DFT results

NbGe2 on Ge(110); r2SCAN; specific interface energy γi: 1.10 J/m2
film of LaPb₃ on Ge(001); r2SCAN; specific interface energy γi: 0.27 J/m2
film of Zr₃Au on O-terminated diamond(111); r2SCAN; specific interface energy γi: -5.39 J/m2
film of YIr₂ on α-Ga₂O₃(112̄0); r2SCAN; specific interface energy γi: -1.40 J/m2
film of Pd₃B on AlGaN₂(0001̄); r2SCAN; specific interface energy γi: 1.84 J/m2
film of NbAl₃ on β-Ga₂O₃(001); r2SCAN; specific interface energy γi: -1.97 J/m2
film of MgB₂ on GaN(0001); r2SCAN; specific interface energy γi: -0.56 J/m2
film of TaAl₃ on 6H-SiC(0001); r2SCAN; specific interface energy γi: 1.68 J/m2
film of Re on H-terminated diamond(001); r2SCAN; specific interface energy γi: 3.19 J/m2
film of ZrRuSi on 3C-SiC(001); r2SCAN; specific interface energy γi: 2.14 J/m2
NiGa on ZnO(000-1); r2SCAN; specific interface energy γi: 1.13 J/m2
film of PdH on 6H-SiC(0001̄); r2SCAN; specific interface energy γi: 0.28 J/m2
NiSb2 on O-terminated diamond(111); r2SCAN; specific interface energy γi: -1.55 J/m2
film of ScRe₂ on 4H-SiC(0001̄); r2SCAN; specific interface energy γi: 0.94 J/m2
film of RhSi on ZnTe(110); r2SCAN; specific interface energy γi: 1.43 J/m2
ScSi on Si(110); r2SCAN; specific interface energy γi: 1.02 J/m2